{"compound": "the reaction Al(CH3)2Br* → Al(CH3)Br* + CH3* on Mo(321)", "method": "harmonic transition-state theory on rev-vdW-DF2", "remark": "this method missed its lab check on barriers; the saddle is mainly another motion than the bond's breaking; further bonds break past the saddle", "log10 of the forward rate constant in s⁻¹ (200 °C)": 12.4, "log10 of the forward rate constant in s⁻¹ (300 °C)": 12.5, "log10 of the forward rate constant in s⁻¹ (400 °C)": 12.6, "log10 of the backward rate constant in s⁻¹ (300 °C, per site at unit coverages)": 7.7, "log10 of the reaction probability per collision from the gas (300 °C)": 0.0}